DFT results

Crystal; Case; Functional; Remark; Isotropic HFCC of ⁸⁹Y [MHz]; Anisotropic ⁸⁹Y hyperfine parameter b (A∥ = a + 2b) [MHz]
cubic yttrium sesquioxide; substitutional calcium on the yttrium site adjacent to substitutional nitrogen on the oxygen site, charge +2, spin 1, on the Y site with 6 O at a mean 2.28 Å, about C1 symmetry, nucleus: Y with 6 O at 2.16 to 2.63 Å, 3.4 Å from the atom with the most spin; HSE; the isotropic part lacks core polarization; -2.35; -0.58